First-principles data

| formula | symmetry | method | result |
|---|---|---|---|
| Ni4Rh | I4/mmm | r2SCAN | states at the Fermi level per eV per atom of its element (Ni 3d) 1.08; states at the Fermi level per eV per atom of its element (Rh 4d) 0.82 |
| C12H12N2Te2 | P-1 | HSE06 | theoretical band gap 2.14 eV |
| TlCu2O2 | Imma | r2SCAN | formation energy -0.67 eV per atom |
| Ru2TaSi | I4/mmm | r2SCAN | mean Bader charge (Ru) -0.80 e; mean Bader charge (Ta) 1.45 e; mean Bader charge (Si) 0.15 e |